Computed values

With TPSS, we obtain for BaSrZr2O6 (P4/mmm) (at 4.5 GPa) (remark: doubtful) a reciprocal of the direction-averaged inverse hole effective mass of 1.240 m_0.

With LDA, we obtain for tetragonal ordered Cd0.2Zn0.8Te (I-4m2, no. 119) (-0.5% uniaxial strain along [001]) a reciprocal of the direction-averaged inverse hole effective mass of 0.173 m_0, an energy relative to the unstrained structure of 0.073 meV atom⁻¹ and a σ (uniaxial, tension positive) of -0.215 GPa.

Calculations on rhombohedral ordered AlP0.75As0.25 (R3m, no. 160) with GGA-PBEsol yield a reciprocal of the direction-averaged inverse hole effective mass of 0.334 m_0, a GH of 44.13 GPa, a modulus of elasticity (Hill average) of 112.5 GPa, an elastic modulus C11 of 150.7 GPa and an elastic modulus C12 of 53.88 GPa.

Calculations on rhombohedral Hf3Ge3N8 (R3, no. 146) with GGA-PBE (remark: doubtful) yield a reciprocal of the direction-averaged inverse hole effective mass of 1.711 m_0.

With GGA-PBE, we obtain for tetragonal PbCaHf2O6 (P4/mmm, no. 123) (at 1.5 GPa) (remark: doubtful) a reciprocal of the direction-averaged inverse hole effective mass of 1.476 m_0.

Calculations on Al2AsSb (R3m) with PW91 yield a reciprocal of the direction-averaged inverse hole effective mass of 0.178 m_0.

Calculations on rhombohedral Sc2In2GaN5 (R3m, no. 160) (+0.75% biaxial strain in the (0001) plane) with TPSS yield a reciprocal of the direction-averaged inverse hole effective mass of 0.682 m_0.

With rev-vdW-DF2, we obtain for trigonal Ge2As2Te5 (P-3m1, no. 164) a reciprocal of the direction-averaged inverse hole effective mass of 0.070 m_0.

Calculations on InGa3Se3S (P3m1) (+2.25% biaxial strain in the (0001) plane) with r2SCAN+D4 yield a reciprocal of the direction-averaged inverse hole effective mass of 0.239 m_0.

Calculations on trigonal CdHgBeTe3 (P3m1, no. 156) with RPBE yield a reciprocal of the direction-averaged inverse hole effective mass of 0.163 m_0.

Calculations on rhombohedral B2NP (R3m, no. 160) with GFN1-xTB (tight binding) yield a reciprocal of the direction-averaged inverse hole effective mass of 0.321 m_0, a GH of 170.8 GPa, a modulus of elasticity (Hill average) of 404.6 GPa, an elastic modulus C11 of 412.3 GPa and an elastic modulus C12 of 83.90 GPa.

With r²SCAN, we obtain for orthorhombic HfZrSi2O8 (Immm, no. 71) a reciprocal of the direction-averaged inverse hole effective mass of 1.677 m_0.

Calculations on monoclinic ordered In0.375Al0.625P (Cm, no. 8) with optB88-vdW yield a reciprocal of the direction-averaged inverse hole effective mass of 0.301 m_0.

With GGA-PBE, we obtain for orthorhombic Cd4PTe2Br (Pmm2, no. 25) (+2.4% uniaxial strain along [100], other dimensions held) a reciprocal of the direction-averaged inverse hole effective mass of 0.333 m_0, an energy relative to the unstrained structure of 3.463 meV atom⁻¹ and a σ (uniaxial, tension positive) of 1.366 GPa.

Calculations on Mo4SSeTe6 (Pm) (+1.5% uniaxial strain along [010]) with r²SCAN yield a reciprocal of the direction-averaged inverse hole effective mass of 1.568 m_0.

Calculations on MgZn4S5 (R3m) (+3% biaxial strain in the (0001) plane, other dimensions held) with PBE+D3 yield a reciprocal of the direction-averaged inverse hole effective mass of 0.481 m_0.